Calculated properties

Crystal, Theory, Remark, "Enthalpy of activation at 298 K (singlet pathway, from separated reactants) [kJ/mol]"
gas-phase reaction Ta(CH₃)₃Cl₂ + HCOOH → Ta(HCOO)(CH₃)₂Cl₂ + CH₄, r2SCAN-D4//ωB97X-D3(BJ), the same calculation in ωB97M-V missed its lab check on activation energies, -5.6